Computed values

Crystal; Space group; Method; Result
Nb2Se; C2/m, No. 12; DFT (r2SCAN); Fermi-level density of states 0.53 per eV per atom
PtAuSe4; C2/m, No. 12; r2SCAN+rVV10; "spectral reflectance R(λ) at 450 nm 61 %; spectral reflectance R(λ) at 550 nm 66 %; spectral reflectance R(λ) at 633 nm 65 %; spectral reflectance R(λ) at 650 nm 65 %"
Sc2MgPt4Ga; R-3m, No. 166; DFT (r2SCAN); "color coordinate L* 78; a* 12; CIE b* 25; chroma C* 28"
Ba2Pt6SnAs; C2/m, No. 12; DFT (r2SCAN); formation energy per atom -0.73 eV per atom